Calculated properties

Compound	Space group	Case	Theory	Magnetic moment per atom [μB/atom]
Ru4Ir4Co	I4/mmm	(100) surface, 8.0 Å film	hybrid DFT (HSE06)	0.4
VS$_{2}$ (vanadium disulfide)	Cmce, #64	-	r²SCAN+D3(BJ)	0.3
GeHoTi	P4/nmm, #129	-	PBEsol+U	1.3
(110) CuNi$_{3}$ surface	P4/mmm, #123	3.5 Å film	r²SCAN+rVV10	0.5